First-principles data

According to r2SCAN+rVV10, the etch step F(g) → F (on the site's own Sn), with none of the surface's bonds parted (the first reaction of F• near the Sn-Si back bond of (*Si)2SnF2; once the site has reacted with 1 F2; Sn in place of the reacting Si atom) on Si(100)-(2×1):F with one F on each dimer atom (periodic surface cell, 1.18 nm² in area) (remark: its electronic state is in doubt) has a zero-point correction to the reaction energy (from the separated reactants to the product) of 0.04 eV.
At the r2SCAN+rVV10 level, the etch step (*Ge)GeCl3 + *Ge-Cl → *Ge-*Ge + GeCl4(g), where the two that stay were already bonded before the step (GeCl4 leaving, with a neighbour's Cl; once the site has reacted with 2 HCl) on Ge(111) capped by a monolayer of Cl, one on each topmost Ge (periodic surface cell, 1.25 nm² in area) (remark: includes the strain of a crowded layer) shows a zero-point correction to the reaction energy (to the separated products) of -0.04 eV.
At the r2SCAN+rVV10 level, the reaction Al-O + NH3 → Al-NH2 + H-O of one molecule with one Al-O bond in a-LaAlO₃ (one typical site, d(Al–O) = 1.81 Å, ∠Al–O–X = 94°, 97° and 158° to this bond, attacked Al coordination 4 O, leaving O coordination 2 Al + 2 La) (remark: a learned potential made the glass; other bonds change too; the attacked bond doesn't fully break; the search may have missed a lower form) shows a zero-point correction to the reaction energy (from the free gas and the empty glass) of 0.12 eV.